Ca4Pd3Ag2 (C2/m) by r2SCAN → interband ε2 (0.5 eV) 44, interband ε2 (0.75 eV) 27, interband ε2 (1 eV) 25, interband ε2 (1.25 eV) 26, interband ε2 (1.5 eV) 18, interband ε2 (2 eV) 10
monoclinic Sr2Ag2Al (C2/m, #12) by r2SCAN → interband ε2 (0.5 eV) 81, interband ε2 (0.75 eV) 48, interband ε2 (1 eV) 31, interband ε2 (1.25 eV) 25, interband ε2 (1.5 eV) 20, interband ε2 (2 eV) 11
orthorhombic La6Pd5Ag (Immm, #71) by r2SCAN → interband ε2 (3 eV) 8.5, interband ε2 (5 eV) 8.7
orthorhombic BaIr2Zn5 (Immm, #71) by r2SCAN → interband ε2 (3 eV) 7.2, interband ε2 (5 eV) 4.7
monoclinic RbYCuSe3 (P21/m, #11) by r2SCAN+rVV10 → interband ε2 (0.5 eV) 8.8, interband ε2 (0.75 eV) 3.4, interband ε2 (1 eV) 2.3, interband ε2 (1.25 eV) 1.6, interband ε2 (1.5 eV) 1.8, interband ε2 (2 eV) 1.8
tetragonal EuPdAl4Si2 (P4/mmm, #123) by r2SCAN → interband ε2 (0.5 eV) 44, interband ε2 (0.75 eV) 29, interband ε2 (1 eV) 22, interband ε2 (1.25 eV) 22, interband ε2 (1.5 eV) 23, interband ε2 (2 eV) 21
orthorhombic Sr3Ga3Ge2 (Cmcm, #63) by r2SCAN → interband ε2 (0.5 eV) 13, interband ε2 (0.75 eV) 19, interband ε2 (1 eV) 17, interband ε2 (1.25 eV) 19, interband ε2 (1.5 eV) 16, interband ε2 (2 eV) 18
ZrFeZn (Imma) by r2SCAN → interband ε2 (3 eV) 14, interband ε2 (5 eV) 6.7
Sr2ZnIn (P4/mmm) by r2SCAN → interband ε2 (0.5 eV) 58, interband ε2 (0.75 eV) 45, interband ε2 (1 eV) 19, interband ε2 (1.25 eV) 14, interband ε2 (1.5 eV) 14, interband ε2 (2 eV) 13
La2PdZn4Ga3 (P-4m2) by r2SCAN → interband ε2 (3 eV) 12, interband ε2 (5 eV) 7.8
Y2CuGa (P4/mmm) by r2SCAN → interband ε2 (0.5 eV) 20, interband ε2 (0.75 eV) 13, interband ε2 (1 eV) 9.0, interband ε2 (1.25 eV) 14, interband ε2 (1.5 eV) 22, interband ε2 (2 eV) 16
Cs2HgF (C2/m) by r2SCAN+rVV10 → interband ε2 (0.5 eV) 2.9, interband ε2 (0.75 eV) 3.7, interband ε2 (1 eV) 2.7, interband ε2 (1.25 eV) 3.2, interband ε2 (1.5 eV) 3.1, interband ε2 (2 eV) 2.0